Simulation summary

- aluminium arsenide (AlAs), neutral V_Al center, 54-atom supercell, As-rich conditions: MACE-MPA-0 (machine-learned potential) formation energy E_f 2.32 eV
- GeSi3 (space group P2/m), neutral Si interstitial, 32-atom cell, Ge-rich: PBEsol (remark: doubtful: it includes the strain energy of another functional's geometry) formation energy E_f 2.96 eV
- MoSeTe (space group P-3m1), neutral V_Te center, 24-atom cell, μi = μi(pure element): rev-vdW-DF2 formation energy E_f 2.47 eV
- In2PSb (space group P-4m2), neutral P_In center (next to 4 P), 32-atom cell, μi = μi(pure element): MACE-MPA-0 (machine-learned potential) formation energy E_f 1.76 eV
- GaAl2N3 (space group P3m1), neutral Al_Ga center (site 1 of 2), 48-atom cell, μi = μi(pure element): PBE+D3(BJ) (remark: doubtful: it includes the strain energy of another functional's geometry) formation energy E_f -1.95 eV
- TiHfCN (space group R3m), neutral N vacancy, 28-atom cell, from the pure elements: PET-OMAD-S (machine-learned potential) formation energy E_f 3.49 eV
- CV2 (space group P-3m1), neutral v_C center, 27-atom supercell, V-rich conditions: PBEsol formation energy E_f 1.05 eV
- W4GeSi7 (space group Amm2), neutral H_i center, 36-atom cell, μi = μi(pure element): r2SCAN formation energy E_f 1.55 eV
- WMo3S5Se3 (space group Pm), neutral Mo vacancy (next to 4 S and 2 Se), 24-atom cell, from the pure elements: PBE+D3(BJ) formation energy E_f 5.82 eV
- Al3As2Sb (space group P3m1), neutral Al_i center, 48-atom cell, μi = μi(pure element): PBEsol (remark: doubtful) formation energy E_f 1.97 eV
- LiCuZr4S8 (space group I-4m2), neutral Cu-on-S antisite (next to 1 Li and 3 Zr), 28-atom cell, from the pure elements: RPBE (remark: doubtful: it includes the strain energy of another functional's geometry) formation energy E_f 4.10 eV
- MoWS3Se (space group P3m1), neutral W_Mo center (next to 6 S), 36-atom cell, μi = μi(pure element): MACE-MPA-0+D3(BJ) (machine-learned potential) formation energy E_f 0.10 eV